Computed values

an antiparallel bilayer of CdI2-type ZnBr2 on ZrSe2 in AbC AcB stacking, sites lettered from the bottom, anions in capitals, strained to a common lattice
functional: r²SCAN+rVV10
remark: not checked against measurements; rough, as the fitted sliding curve is poor
ω_shear (rigid layers): 15.0 cm⁻¹